Computed values

Compound, Space group, Functional, Result, observed
Mg3Mn2Co7, R-3m, r²SCAN, density 6.04 g/cm³; energy above competing phases 127 meV/atom; cohesive energy 3.67 eV/atom; states at Fermi level 0.59 per eV per atom, -
LiBC, P63/mmc, r²SCAN, density 2.16 g/cm³; energy above competing phases -87 meV/atom, -
CaHo2ZrN4, I4/mmm, r²SCAN, density 7.82 g/cm³, -
SmScSi, I4/mmm, r²SCAN, density 5.20 g/cm³; energy above competing phases -29 meV/atom; states at Fermi level 0.52 per eV per atom, -
CaMn3Al9, "C2/m, no. 12", r²SCAN, density 3.58 g/cm³; energy above competing phases 3 meV/atom; cohesive energy 3.67 eV/atom; states at Fermi level 0.39 per eV per atom, -
Zn2GeS4, "I-4, no. 82", r²SCAN, density 3.81 g/cm³; energy above competing phases 19 meV/atom; cohesive energy 3.38 eV/atom, -
ScSbTe3, Pnma, r2SCAN+rVV10, density 5.62 g/cm³; energy above competing phases 21 meV/atom; cohesive energy 3.67 eV/atom, -
Pd14GaSn, "P4/mmm, no. 123", r²SCAN, density 11.52 g/cm³; energy above competing phases 19 meV/atom; cohesive energy 4.22 eV/atom; states at Fermi level 0.87 per eV per atom, -
BaTi2Nb2O6, "I4/mmm, no. 139", HSE, density 6.22 g/cm³; energy above competing phases 28 meV/atom, -
BiZrRuO6, "P312, no. 149", r²SCAN, density 6.79 g/cm³; energy above competing phases 66 meV/atom; cohesive energy 5.44 eV/atom, -
Ra2MnS3, "Pnma, no. 62", r2SCAN+rVV10, density 5.80 g/cm³; energy above competing phases -8 meV/atom; cohesive energy 4.62 eV/atom, -
ScP3O9, Cc, r²SCAN, density 2.72 g/cm³; energy above competing phases -83 meV/atom; cohesive energy 5.74 eV/atom, ScP3O9 (I-43d): density = 2.53 g/cm³ (calculated from X-ray cell)
PX-phase lead titanate, -, r2SCAN+rVV10, density 6.98 g/cm³; energy above competing phases 21 meV/atom; cohesive energy 5.89 eV/atom, "PbTiO3 (tetragonal, P4mm): density = 7.999 g/cm³ (single crystal)"
CaMnPF, "P4/nmm, no. 129", r²SCAN, density 3.69 g/cm³; energy above competing phases -10 meV/atom; cohesive energy 4.62 eV/atom, -
K2SnTe3, "Cmce, no. 64", r2SCAN+rVV10, density 4.49 g/cm³; energy above competing phases -18 meV/atom; cohesive energy 2.98 eV/atom, -
Y2BeO4, "Pnma, no. 62", r²SCAN, density 4.58 g/cm³; energy above competing phases 26 meV/atom; cohesive energy 6.92 eV/atom, -
Ag3PTe2S2, "Pmn21, no. 31", r²SCAN, density 5.56 g/cm³; energy above competing phases 77 meV/atom; cohesive energy 2.89 eV/atom, -
La3InTe6, "Cmc21, no. 36", r2SCAN+rVV10, density 5.88 g/cm³; energy above competing phases 40 meV/atom; cohesive energy 4.52 eV/atom, -
Ho3ScO6, "Ia-3, no. 206", r²SCAN, density 7.60 g/cm³; energy above competing phases 26 meV/atom, -
PrNHCl, "P63mc, no. 186", rev-vdW-DF2, density 4.46 g/cm³; energy above competing phases -20 meV/atom, -
NaCa4B3N6, Im-3m, r²SCAN, density 2.65 g/cm³; energy above competing phases -17 meV/atom; cohesive energy 5.33 eV/atom, -
A15 Zr3Hg, -, r²SCAN, density 9.04 g/cm³; energy above competing phases -70 meV/atom; cohesive energy 4.60 eV/atom; states at Fermi level 0.73 per eV per atom, -
BaSn2, P-3m1, rev-vdW-DF2, density 5.87 g/cm³; energy above competing phases -13 meV/atom; states at Fermi level 0.05 per eV per atom, -
LiNb8O10, "I41/amd, no. 141", r²SCAN, density 6.43 g/cm³; energy above competing phases 99 meV/atom; cohesive energy 6.58 eV/atom; states at Fermi level 0.40 per eV per atom, -